First-principles data

crystal & symmetry & case & theory & result & measured \\
\hline
hafnium aluminum carbide Hf$_{7}$Al$_{2}$C$_{5}$ & R$\bar{3}$m & - & r²SCAN & enthalpy of formation -0.9 eV per atom & - \\
alpha-copper indium selenide & - & - & r²SCAN & enthalpy of formation -0.6 eV per atom & formation enthalpy = -200 kJ/mol \\
vysotskite (palladium monosulfide) & - & (121) slab, slab: large & the study of adsorption in HSE06 (starting from r2SCAN's structures) & ΔE$_{ads}$(CO) at the HSE06 level -1.24 eV & - \\
BiH$_{2}$LiO$_{4}$ & C2/m & - & r2SCAN+D4 & modulus of elasticity in shear 26 GPa; Young's modulus 67 GPa & - \\
CaSn$_{3}$ intermetallic & R$\bar{3}$m & (10$\bar{1}$7) slab & PET-MAD & MLIP molecular adsorption energy of NH$_{3}$ (MLIP-relaxed structures) -0.91 eV & - \\
NaLiMg4Al10Te20 & I-4 & - & r2SCAN+rVV10 & D$_{calc}$ 4.22 g/cm³; decomposition energy ΔE$_{d}$ (compound minus competing phases) 19 meV per atom; atomization energy per atom 3.41 eV per atom & - \\
magnesium zinc nitride Mg$_{8}$ZnN$_{6}$ & P6$_{3}$/mcm & - & r²SCAN & D$_{calc}$ 3.07 g/cm³; decomposition energy ΔE$_{d}$ (compound minus competing phases) 51 meV per atom; atomization energy per atom 3.71 eV per atom & - \\
ErPt$_{5}$Al$_{2}$ intermetallic & I4/mmm & - & r²SCAN & atomic volume 16 Å3/atom & - \\